Computed values

Compound, Symmetry, Functional, Formation energy [eV/atom]
In2 Pd1 Sc1, "Cmcm, orthorhombic", DFT-r2SCAN, -0.64
Ag1 F6 Ta1, "C2/m, monoclinic", DFT-r2SCAN, -2.96
O6 Rb1 Te2 Y1, "Pnma, orthorhombic", DFT-r2SCAN, -2.04
Ag2BiCuF8, P-1, DFT-r2SCAN, -1.81
C22H20F12HgN4P2, P-1, r²SCAN+rVV10, -0.69
Ir1 P1 Y2, "Amm2, orthorhombic", DFT-r2SCAN, -1.26
olivine-type Er2ZnS4, -, DFT-r2SCAN, -1.99
AgCuIrO4, Imma, DFT-r2SCAN, -0.63